First-principles data

| Compound | Space group | Method | Hole mass (harmonic mean over directions) [m_e] | Shear modulus (Hill average) [GPa] | Young's modulus (Hill average) [GPa] | Elastic constant C11 [GPa] | Elastic constant C12 [GPa] |
|---|---|---|---|---|---|---|---|
| tetragonal BeNa2GeO4 | No. 82 | r²SCAN | 2.047 | 46.22 | 118.6 | 194.2 | 50.56 |